crystal & symmetry & system & theory & remark & result \\
\hline
rutile SnO2 & P42/mnm & Ta on Sn's site next to Zn on Sn's site, in its lowest form at each charge & HSE & not checked against measurements & relaxation volume in charge state -1 with the Fermi level at the valence band maximum -0.1 Å^3; relaxation volume of the defect with charge -1, electron chemical potential at the CBM -9.0 Å^3; change in formation energy per unit tensile biaxial strain in the (001) plane for charge state -1 with the Fermi level at the valence band maximum -21 meV/%; strain sensitivity of the charged-state formation energy at the VBM, q = -1, uniaxial tensile stress along [100], signed per unit tensile strain -4 meV/% \\
rupture of the B-O bond in the BSG cluster model BF2-OSi(OH)3 by HF with HCl (aq) & - & associative mechanism, 3 additional explicit waters, preformed etchant complex at 1 mol/L & ωB97M-V/SMD//B3LYP-D4 & this method missed its lab check & ΔGRC relative to isolated reactants (T = 25 °C) 15.7 kJ/mol; Gibbs free energy of the first intermediate (adduct) relative to the separated reactants at 25 °C -34.0 kJ/mol; Gibbs free energy of the second intermediate (adduct) relative to the separated reactants at 25 °C -26.5 kJ/mol; relative Gibbs energy of the post-reaction complex (25 °C, separated reactants as zero) -32.0 kJ/mol \\